DFT results

At the r2SCAN+rVV10//rev-vdW-DF2 level, the sublimation 1/2 Ga2(C7H10F6NO2)2(Me)4(s) → GaC9F6H16NO2(g) (C7H10F6NO2 has SMILES COCCNCC([O-])(C(F)(F)F)C(F)(F)F) (molecular crystal, space group P21/c, 2 formula units per primitive cell, hypothetical packing copied from the In analogue) (remark: the same calculation in rev-vdW-DF2 missed its lab check on differences between like compounds; the molecule's bonds changed as the crystal relaxed, so its structure may be wrong; the molecule's bonding changes as it leaves the crystal) shows a molar enthalpy of sublimation at T = 298 K of 118.0 kJ mol⁻¹.

According to PBE0-D4//rev-vdW-DF2, the sublimation 1/2 Ga2(C3H7S)6(s) → GaC9H21S3(g) (C3H7S has SMILES CC(C)[S-]) (molecular crystal, space group P-1, 1 formula unit per primitive cell, hypothetical packing copied from the Al analogue, an ordered model of a disordered crystal) (remark: the same calculation in rev-vdW-DF2 missed its lab check on differences between like compounds) has a molar enthalpy of sublimation at T = 298 K of 139.2 kJ mol⁻¹.

According to rev-vdW-DF2, solid Zr(C6H10NO)2(NEt2)2 (C6H10NO has SMILES CN=C(C)C=C(C)[O-]) (molecular crystal, space group C2/c, 2 formula units per primitive cell) (remark: this method missed its lab check on differences between like compounds; this functional's sublimation energies depend on the pseudopotentials) has a molar enthalpy of sublimation at T = 298 K of 131.1 kJ mol⁻¹.

According to r2SCAN+rVV10//rev-vdW-DF2, solid Sr(C14H23)2(thf) (C14H23 has SMILES CC(C)c1cc(C(C)C)c(C(C)C)[cH-]1) (molecular crystal, space group C2/c, 2 formula units per primitive cell) (remark: the same calculation in rev-vdW-DF2 missed its lab check on differences between like compounds) has a molar enthalpy of sublimation at T = 298 K of 182.4 kJ mol⁻¹.

According to rev-vdW-DF2, solid Ni(tmeda)(acac)2 (molecular crystal, space group Pc, 2 formula units per primitive cell) (remark: this method missed its lab check on differences between like compounds; this functional's sublimation energies depend on the pseudopotentials) has a molar enthalpy of sublimation at T = 298 K of 115.5 kJ mol⁻¹.

According to r2SCAN+rVV10//rev-vdW-DF2, solid Fe(tmeda)(hfac)2 (molecular crystal, space group C2/c, 2 formula units per primitive cell) (remark: the same calculation in rev-vdW-DF2 missed its lab check on differences between like compounds) has a molar enthalpy of sublimation at T = 298 K of 141.2 kJ mol⁻¹.

According to r2SCAN-D4//rev-vdW-DF2, the sublimation Ga2(C7H17N2O)2(Me)4(s) → Ga2(C7H17N2O)2(Me)4(g) (C7H17N2O has SMILES CN(C)CC([O-])CN(C)C) (molecular crystal, space group P-1, 1 formula unit per primitive cell, hypothetical packing copied from the In analogue, an ordered model of a disordered crystal) (remark: the same calculation in rev-vdW-DF2 missed its lab check on differences between like compounds) has a molar enthalpy of sublimation at T = 298 K of 126.1 kJ mol⁻¹.